First-principles data

| Compound | Symmetry | Functional | Heat of formation [eV/atom] |
|---|---|---|---|
| Na7BiSn2O10 | #5 | r2SCAN+rVV10 | -1.77 |
| NiMn2O4 | Cm | r2SCAN+U | -1.76 |
| Cu2ZnMn(AsO4)2 | P-1 | r2SCAN+U | -1.39 |
| GeWO5 | Cc | r2SCAN+rVV10 | -2.07 |
| La2AlWN5 | #46 | DFT-r2SCAN | -1.34 |
| Nb2N3 | #62 | DFT-r2SCAN | -1.13 |
| Y5AsP3 | #8 | DFT-HSE06 | -1.61 |
| LiScGeS4 | Pnma | r2SCAN+rVV10 | -1.33 |
| ScIn3S6 | C2/m | r2SCAN+rVV10 | -1.09 |
| AgBi2GaO5 | #4 | r2SCAN+rVV10 | -1.34 |
| ZrFeAl4 | #63 | DFT-r2SCAN | -0.29 |
| PdGa2O5 | #166 | DFT-r2SCAN | -1.35 |
| Fe2SBr2 | #5 | r2SCAN+rVV10 | -0.60 |
| AuBe | Cmcm | DFT-r2SCAN | -0.09 |
| Rb5ZnGeBr3 | #123 | DFT-r2SCAN | -1.19 |
| La3Co2Pd18Si6 | #71 | DFT-r2SCAN | -0.72 |